Computed values

formula & symmetry & case & method & result \\
\hline
Mo2CoAs3 & P63/mmc & (10-16) surface & RPBE & E$_{ad}$ of H using RPBE -0.47 eV; E$_{ad}$ of Cl using RPBE -1.17 eV; ΔE_H* − ΔE_Cl* (RPBE) 0.70 eV \\
SnNi$_2$Co$_2$Mn$_2$Ge & Pmmm & (112) face & r2SCAN & vacuum work function 4.58 eV \\
In$_{26}$NaAs$_{26}$I & R3m & - & HSEsol & volume per atom 28.0 A^3/atom \\
LuWO4Cl & P4/nmm & Hf on Lu's site & the study of a defect in HSE06 (on r2SCAN's structures) & HSE06 donor charge transition level below the conduction band minimum 0.60 eV; deepest defect level from the nearest band edge (HSE06) 0.60 eV \\